Simulation summary

## the gas-phase protolysis BBr3 + CH3CH(CH3)OH → BBr2OCH(CH3)2 + HBr
PW6B95-D3(BJ)//ωB97X-D3(BJ) results
reaction enthalpy at 298 K: -83.2 kJ/mol

## the gas-phase silylation NbCl5 + Si2Cl6 → Nb(SiCl3)Cl4 + SiCl4
r2SCAN-D4//ωB97X-D3(BJ) results
remark: not checked against measurements
reaction enthalpy at 298 K: 18.5 kJ/mol